{"formula": "non-crystalline In-Ga oxide of metal composition In:Ga = 1:5", "case": "O atom (bonded to 3 In and 1 Ga at 2.06 to 2.26 Å), quenched structure 8, no defects", "xc": "r2SCAN with semicore states", "remark": "such values missed their lab check; a learned potential made the glass; the sign means little, as η is near 1", "¹⁷O NMR quadrupolar coupling parameter C_Q [MHz]": -2.02}
{"formula": "amorphous InGaZnO_x (In/Ga/Zn molar ratio 3/2/1)", "case": "O atom (bonded to 1 In and 2 Ga; 3.50 Å from the defect) at interstitial H (charge -1; as H on metal; nearest metals Ga at 1.7 Å, Zn at 1.7 Å, Ga at 2.4 Å, In at 2.9 Å and In at 2.9 Å)", "xc": "LAK on r2SCAN geometries", "remark": "such values missed their lab check; a learned potential made the glass; usually not the lowest form at this charge", "¹⁷O NMR quadrupolar coupling parameter C_Q [MHz]": 4.12}
{"formula": "amorphous Ga-Zn oxide (Ga:Zn = 5:1)", "case": "O atom (bonded to 2 Ga and 1 Zn; 3.30 Å from the defect) at an O vacancy (charge 0; the missing O was bonded to 3 Ga and 1 Zn; nearest metals Ga at 1.6 Å, Ga at 1.8 Å, Ga at 2.1 Å, Zn at 2.7 Å and Ga at 3.5 Å)", "xc": "LAK on r2SCAN geometries", "remark": "such values missed their lab check; a learned potential made the glass", "¹⁷O NMR quadrupolar coupling parameter C_Q [MHz]": 4.30}
{"formula": "non-crystalline In-Zn oxide of metal composition In:Zn = 1:2", "case": "O atom (bonded to 2 In and 2 Zn; 3.48 Å from the defect) at two interstitial H from a split H2 (charge 0; as one H on metal and a hydroxyl; the metals nearest to either H are Zn at 1.6 Å, Zn at 2.4 Å, Zn at 2.4 Å, Zn at 2.5 Å and In at 2.6 Å)", "xc": "LAK on r2SCAN geometries", "remark": "such values missed their lab check; a learned potential made the glass", "¹⁷O NMR quadrupolar coupling parameter C_Q [MHz]": 2.64}
{"formula": "non-crystalline Ga-Zn oxide of metal composition Ga:Zn = 1:5", "case": "O atom (bonded to 4 Zn; 3.07 Å from the defect) at interstitial H (charge -1; as H on metal; nearest metals Zn at 1.7 Å, Zn at 1.8 Å, Zn at 2.8 Å, Zn at 3.3 Å and Zn at 3.4 Å)", "xc": "HSE06 on r2SCAN geometries", "remark": "such values missed their lab check; a learned potential made the glass; usually not the lowest form at this charge", "¹⁷O NMR quadrupolar coupling parameter C_Q [MHz]": 2.52}
{"formula": "amorphous InGaZnO_x (In/Ga/Zn molar ratio 2/3/1)", "case": "O atom (bonded to 1 In and 2 Ga; 2.89 Å from the defect) at an O vacancy holding one H (charge +1; as H on metal; the missing O was bonded to 1 In and 2 Ga; nearest metals Ga at 1.6 Å, In at 2.5 Å, Ga at 2.8 Å, Ga at 2.8 Å and In at 3.2 Å)", "xc": "HSE06 on r2SCAN geometries", "remark": "such values missed their lab check; a learned potential made the glass; includes a lasting rearrangement of the glass", "¹⁷O NMR quadrupolar coupling parameter C_Q [MHz]": 4.07}
{"formula": "amorphous In-Zn oxide (In:Zn = 2:1)", "case": "O atom (bonded to 3 In and 1 Zn; 2.82 Å from the defect) at interstitial H (charge -1; as H on metal; nearest metals In at 1.8 Å, In at 1.8 Å, In at 3.2 Å, In at 3.5 Å and In at 3.6 Å)", "xc": "r2SCAN", "remark": "such values missed their lab check; a learned potential made the glass; usually not the lowest form at this charge; includes a lasting rearrangement of the glass", "¹⁷O NMR quadrupolar coupling parameter C_Q [MHz]": -2.19, "η_Q": 0.85}
{"formula": "InGaZnO4 with an amorphous structure", "case": "O atom (bonded to 3 In and 1 Zn; 3.30 Å from the defect) at an O vacancy holding one H (charge -1; as H on metal; the missing O was bonded to 2 In and 1 Zn; nearest metals In at 1.8 Å, In at 1.9 Å, Zn at 2.2 Å, Ga at 2.8 Å and Ga at 3.0 Å)", "xc": "HSE06 on r2SCAN geometries", "remark": "such values missed their lab check; a learned potential made the glass; the structure isn't a minimum in HSE06; it may ionize in a larger cell; metals trap two of the electrons, and in HSE06 such forms are almost never as stable as charge +1", "¹⁷O NMR quadrupolar coupling parameter C_Q [MHz]": 2.13}
{"formula": "non-crystalline Ga-Zn oxide of metal composition Ga:Zn = 1:1", "case": "O atom (bonded to 2 Ga and 2 Zn; 2.99 Å from the defect) at an O vacancy holding one H (charge -1; as H on metal; the missing O was bonded to 2 Ga and 1 Zn; nearest metals Ga at 1.9 Å, Zn at 2.1 Å, Ga at 2.6 Å, Zn at 3.0 Å and Zn at 3.1 Å)", "xc": "LAK on r2SCAN geometries", "remark": "such values missed their lab check; a learned potential made the glass; metals trap two of the electrons; the sign means little, as η is near 1", "¹⁷O NMR quadrupolar coupling parameter C_Q [MHz]": 2.31}
{"formula": "amorphous In-Ga oxide (In:Ga = 1:2)", "case": "O atom (bonded to 2 In and 1 Ga at 1.82 to 2.12 Å), defect-free, quenched sample 4", "xc": "LAK on r2SCAN geometries", "remark": "such values missed their lab check; a learned potential made the glass", "¹⁷O NMR quadrupolar coupling parameter C_Q [MHz]": 4.66}
{"formula": "non-crystalline In-Zn oxide of metal composition In:Zn = 5:1", "case": "O atom (bonded to 2 In and 1 Zn; 3.48 Å from the defect) at interstitial H (charge -1; as H on metal; nearest metals In at 1.8 Å, In at 2.3 Å, In at 2.5 Å, In at 3.1 Å and In at 3.1 Å)", "xc": "r2SCAN", "remark": "such values missed their lab check; a learned potential made the glass; usually not the lowest form at this charge; includes a lasting rearrangement of the glass", "¹⁷O NMR quadrupolar coupling parameter C_Q [MHz]": 4.41, "η_Q": 0.65}
{"formula": "amorphous Ga-Zn oxide (Ga:Zn = 1:2)", "case": "O atom (bonded to 1 Ga and 3 Zn; 3.51 Å from the defect) at an O vacancy (charge +2; the missing O was bonded to 1 Ga and 3 Zn; nearest metals Zn at 2.3 Å, Zn at 2.8 Å, Zn at 3.3 Å, Zn at 3.3 Å and Zn at 3.6 Å)", "xc": "HSE06 on r2SCAN geometries", "remark": "such values missed their lab check; a learned potential made the glass; includes a lasting rearrangement of the glass", "¹⁷O NMR quadrupolar coupling parameter C_Q [MHz]": 2.98}
{"formula": "amorphous InGaZnO_x (In/Ga/Zn molar ratio 1/2/1)", "case": "O atom (bonded to 1 In and 2 Ga; 3.02 Å from the defect) at an O vacancy holding two H (charge +2; as one H on metal and a hydroxyl; the missing O was bonded to 2 Ga and 1 Zn; nearest metals Ga at 1.7 Å, Zn at 2.1 Å, Ga at 2.9 Å, Ga at 3.1 Å and Zn at 3.3 Å)", "xc": "r2SCAN", "remark": "such values missed their lab check; a learned potential made the glass; includes a lasting rearrangement of the glass", "¹⁷O NMR quadrupolar coupling parameter C_Q [MHz]": 4.52, "η_Q": 0.23}
{"formula": "non-crystalline In-Ga oxide of metal composition In:Ga = 3:1", "case": "O atom (bonded to 2 In and 2 Ga; 3.25 Å from the defect) at an O vacancy holding two H (charge +2; as one H on metal and a hydroxyl; the missing O was bonded to 3 In and 1 Ga; nearest metals In at 2.1 Å, Ga at 2.2 Å, In at 2.2 Å, In at 2.5 Å and In at 3.4 Å)", "xc": "LAK on r2SCAN geometries", "remark": "such values missed their lab check; a learned potential made the glass", "¹⁷O NMR quadrupolar coupling parameter C_Q [MHz]": 0.87}
{"formula": "amorphous InGaZnO_x (In/Ga/Zn molar ratio 10/1/1)", "case": "O atom (bonded to 1 In and 2 Ga; 2.77 Å from the defect) at an O vacancy holding two H (charge 0; as two H on metals; the missing O was bonded to 2 Ga and 1 Zn; nearest metals Ga at 1.6 Å, Ga at 2.1 Å, Zn at 2.1 Å, Ga at 3.2 Å and In at 3.5 Å)", "xc": "HSE06 on r2SCAN geometries", "remark": "such values missed their lab check; a learned potential made the glass; includes a lasting rearrangement of the glass", "¹⁷O NMR quadrupolar coupling parameter C_Q [MHz]": 6.57}
{"formula": "amorphous In-Ga-Zn oxide (In:Ga:Zn = 3:1:1)", "case": "O atom (bonded to 2 In and 2 Zn; 3.25 Å from the defect) at interstitial H (charge +1; as a hydroxyl; nearest metals In at 2.5 Å, Ga at 2.6 Å, Zn at 2.6 Å, In at 2.6 Å and In at 2.7 Å)", "xc": "r2SCAN", "remark": "such values missed their lab check; a learned potential made the glass", "¹⁷O NMR quadrupolar coupling parameter C_Q [MHz]": 2.45, "η_Q": 0.19}
{"formula": "amorphous In-Ga-Zn oxide (In:Ga:Zn = 1:4:1)", "case": "O atom (bonded to 2 Ga and 1 Zn; 3.25 Å from the defect) at an O vacancy holding one H (charge -1; as H on metal; the missing O was bonded to 1 In, 2 Ga and 1 Zn; nearest metals Ga at 1.7 Å, Zn at 2.1 Å, In at 2.3 Å, Ga at 2.6 Å and Ga at 3.4 Å)", "xc": "HSE06 on r2SCAN geometries", "remark": "such values missed their lab check; a learned potential made the glass; metals trap two of the electrons, and in HSE06 such forms are almost never as stable as charge +1; includes a lasting rearrangement of the glass; the sign means little, as η is near 1", "¹⁷O NMR quadrupolar coupling parameter C_Q [MHz]": 4.08}
{"formula": "non-crystalline In-Zn oxide of metal composition In:Zn = 1:5", "case": "O atom (bonded to 4 Zn; 2.85 Å from the defect) at an O vacancy holding two H (charge 0; as two H on metals; the missing O was bonded to 2 In and 2 Zn; nearest metals Zn at 2.1 Å, Zn at 2.1 Å, In at 2.2 Å, In at 2.8 Å and Zn at 3.2 Å)", "xc": "HSE06 on r2SCAN geometries", "remark": "such values missed their lab check; a learned potential made the glass; the sign means little, as η is near 1", "¹⁷O NMR quadrupolar coupling parameter C_Q [MHz]": 1.54}
{"formula": "amorphous In-Ga-Zn oxide (In:Ga:Zn = 1:3:2)", "case": "O atom (bonded to 2 In and 2 Zn; 3.76 Å from the defect) at interstitial H (charge -1; as a hydroxyl; nearest metals Zn at 2.6 Å, Zn at 2.7 Å, Ga at 2.7 Å, In at 2.8 Å and Ga at 2.9 Å)", "xc": "r2SCAN", "remark": "such values missed their lab check; a learned potential made the glass; metals trap two of the electrons, and in HSE06 such forms are almost never as stable as charge +1", "¹⁷O NMR quadrupolar coupling parameter C_Q [MHz]": -1.61, "η_Q": 0.84}
{"formula": "amorphous InGaZnO_x (In/Ga/Zn molar ratio 2/1/3)", "case": "O atom (bonded to 4 In; 2.79 Å from the defect) at interstitial H (charge -1; as a hydroxyl; nearest metals Zn at 2.5 Å, In at 2.7 Å, Zn at 2.7 Å, Zn at 2.8 Å and In at 3.1 Å)", "xc": "HSE06 on r2SCAN geometries", "remark": "such values missed their lab check; a learned potential made the glass; metals trap two of the electrons, and in HSE06 such forms are almost never as stable as charge +1; includes a lasting rearrangement of the glass", "¹⁷O NMR quadrupolar coupling parameter C_Q [MHz]": 2.52}
{"formula": "Ga2O3 with an amorphous structure", "case": "O atom (bonded to 3 Ga; 2.86 Å from the defect) at an O vacancy (charge 0; the missing O was bonded to 3 Ga; nearest metals Ga at 1.4 Å, Ga at 1.5 Å, Ga at 2.8 Å, Ga at 3.2 Å and Ga at 3.3 Å)", "xc": "r2SCAN", "remark": "such values missed their lab check; a learned potential made the glass", "¹⁷O NMR quadrupolar coupling parameter C_Q [MHz]": 4.88, "η_Q": 0.18}
{"formula": "non-crystalline In-Ga oxide of metal composition In:Ga = 2:1", "case": "O atom (neighbours Ga at 1.85 Å (which has 4 O), In at 2.10 Å (5 O), In at 2.30 Å (5 O); 2.93 Å from the defect) at an O vacancy holding one H (charge -1; as H on metal; the missing O was bonded to 2 In and 2 Ga; nearest metals In at 1.9 Å, Ga at 2.1 Å, In at 2.2 Å, Ga at 2.3 Å and Ga at 3.4 Å)", "xc": "LAK on r2SCAN geometries", "remark": "such values missed their lab check; a learned potential made the glass; it may ionize in a larger cell; metals trap two of the electrons, and in HSE06 such forms are almost never as stable as charge +1; includes a lasting rearrangement of the glass", "¹⁷O NMR quadrupolar coupling parameter C_Q [MHz]": 4.59, "η_Q": 0.36}
{"formula": "amorphous InGaZnO_x (In/Ga/Zn molar ratio 1/1/2)", "case": "O atom (bonded to 1 In, 1 Ga and 2 Zn at 1.86 to 2.32 Å), quenched structure 7, no defects", "xc": "r2SCAN with semicore states", "remark": "such values missed their lab check; a learned potential made the glass", "¹⁷O NMR quadrupolar coupling parameter C_Q [MHz]": -2.15}
{"formula": "amorphous InGaZnO_x (In/Ga/Zn molar ratio 1/3/6)", "case": "O atom (bonded to 2 Ga and 1 Zn at 1.82 to 2.05 Å), quenched structure 7, no defects", "xc": "r2SCAN with semicore states", "remark": "such values missed their lab check; a learned potential made the glass", "¹⁷O NMR quadrupolar coupling parameter C_Q [MHz]": 5.41}